DFT results

## ordered In₀.₅Al₀.₅N (Cm, No. 8), ε_biax = +1.6% in the (001) plane
GGA-PBE results
mean electron mass: 0.16 electron masses

## GeF₂ (P2₁2₁2₁, No. 19)
GLLB-SC results
remark: doubtful
mean electron mass: 1.17 electron masses

## cubic SrF2 (Fm-3m)
PBE+D3(BJ) results
mean electron mass: 0.52 electron masses

## KCaZrBiO6 (F-43m), on the lattice of KCaZrNbO6
RPBE results
mean electron mass: 0.36 electron masses

## copper indium aluminum oxide Cu₂InAlO₄ (P-3m1, No. 164), lattice fixed to that of Cu₂GaAlO₄
r2SCAN+rVV10 results
mean electron mass: 0.59 electron masses

## ScGe2TaO6 (Fm-3m)
PW91 results
mean electron mass: 0.29 electron masses

## scandium indium aluminum oxide ScIn₂AlO₆ (R3, No. 146), lattice fixed to that of ScGa₂AlO₆
r²SCAN results
mean electron mass: 0.41 electron masses

## Mg4PbSiO8 (F-43m), +3% biaxial strain in the (111) plane, other dimensions held
GGA-PBEsol results
mean electron mass: 0.22 electron masses

## lanthanum scandium aluminum oxide La₂ScAlO₆ (R-3, No. 148), ε_biax = -1.6% in the (0001) plane
SCAN results
mean electron mass: 1.27 electron masses

## demicheleite-(Br) (BiSBr), +2.4% strain applied along the [010] axis
r2SCAN+D3(BJ) results
mean electron mass: 0.44 electron masses

## PbGeCl₂I₂ (R-3m, No. 166)
rev-vdW-DF2 results
mean electron mass: 0.60 electron masses

## HfSi₅C₆ (P3m1, No. 156)
r²SCAN results
mean electron mass: 1.03 electron masses